Relaxed structures from a DFT study of N2 adsorbed on bare InP(110)

They can include metastable forms and reference structures, such as a clean host or a free molecule. Learned potentials proposed many of the starting structures, and made any amorphous part.

A slab (In30N2P30), relaxed in r2SCAN+rVV10 with the first 24 atoms held:
62
Lattice="12.4857 0 0 0 11.7716 0 0 0 26" pbc="T T F"
P 2.082 1.655 5
P 6.243 1.657 5.001
P 10.404 1.655 5
P 2.081 7.543 5.002
P 6.243 7.545 5.001
P 10.405 7.543 5.002
In 0 0.414 5.651
In 4.163 0.413 5.651
In 8.323 0.413 5.651
In 0 6.3 5.651
In 4.162 6.301 5.651
In 8.323 6.301 5.651
In 2.083 2.927 7.23
In 6.243 2.928 7.231
In 10.403 2.927 7.23
In 2.08 8.813 7.234
In 6.243 8.815 7.232
In 10.406 8.813 7.234
P 0 4.403 7.308
P 4.162 4.407 7.311
P 8.323 4.407 7.311
P 0 10.293 7.313
P 4.161 10.292 7.313
P 8.325 10.292 7.313
In 0.001 0.012 9.39
In 4.162 0.011 9.39
In 8.324 0.009 9.391
P 2.082 1.51 9.389
P 6.243 1.508 9.389
P 10.404 1.508 9.389
In -0.001 5.894 9.387
In 4.163 5.897 9.39
In 8.324 5.897 9.39
P 2.08 7.393 9.39
P 6.243 7.396 9.39
P 10.406 7.394 9.391
In 2.081 2.93 11.545
In 6.245 2.93 11.544
In 10.402 2.93 11.544
P 0 4.406 11.469
P 4.163 4.407 11.47
P 8.324 4.408 11.462
In 2.081 8.816 11.546
P -0.001 10.292 11.467
P 4.163 10.292 11.467
P 8.324 10.288 11.469
In 6.242 8.809 11.553
In 10.406 8.809 11.552
In 0.003 0.415 13.125
In 4.159 0.415 13.125
In 8.324 0.412 13.124
In 0 6.303 13.127
In 4.162 6.303 13.129
In 8.324 6.274 13.157
P 2.081 1.66 13.778
P 6.243 1.654 13.775
P 10.405 1.654 13.775
P 2.081 7.544 13.777
P 6.243 7.541 13.78
P 10.405 7.54 13.779
N 8.332 4.573 15.399
N 8.343 4.038 16.351

A slab (In30N2P30), relaxed in r2SCAN+rVV10 with the first 24 atoms held:
62
Lattice="12.4857 0 0 0 11.7716 0 0 0 26" pbc="T T F"
P 2.082 1.655 5
P 6.243 1.657 5.001
P 10.404 1.655 5
P 2.081 7.543 5.002
P 6.243 7.545 5.001
P 10.405 7.543 5.002
In 0 0.414 5.651
In 4.163 0.413 5.651
In 8.323 0.413 5.651
In 0 6.3 5.651
In 4.162 6.301 5.651
In 8.323 6.301 5.651
In 2.083 2.927 7.23
In 6.243 2.928 7.231
In 10.403 2.927 7.23
In 2.08 8.813 7.234
In 6.243 8.815 7.232
In 10.406 8.813 7.234
P 0 4.403 7.308
P 4.162 4.407 7.311
P 8.323 4.407 7.311
P 0 10.293 7.313
P 4.161 10.292 7.313
P 8.325 10.292 7.313
In 0 0.013 9.39
In 4.161 0.011 9.391
In 8.324 0.012 9.391
P 2.081 1.511 9.39
P 6.243 1.509 9.39
P 10.404 1.511 9.39
In 0 5.891 9.388
In 4.162 5.896 9.39
In 8.323 5.896 9.389
P 2.08 7.392 9.39
P 6.243 7.395 9.389
P 10.405 7.392 9.39
In 6.243 2.93 11.546
P 0 4.402 11.468
P 4.16 4.407 11.468
P 8.324 4.407 11.467
In 2.078 8.816 11.544
In 6.243 8.816 11.545
In 10.407 8.816 11.544
P 0 10.294 11.462
P 4.161 10.292 11.47
P 8.324 10.292 11.47
In 2.082 2.924 11.553
In 10.404 2.924 11.552
In 4.161 0.417 13.129
In 8.324 0.417 13.128
In 0 6.298 13.124
In 4.164 6.302 13.125
In 8.32 6.301 13.125
In 0 0.388 13.157
P 2.081 1.655 13.78
P 6.243 1.658 13.777
P 10.405 1.655 13.779
P 2.08 7.541 13.775
P 6.242 7.546 13.779
P 10.404 7.541 13.775
N 12.483 10.464 15.404
N 12.48 9.938 16.36
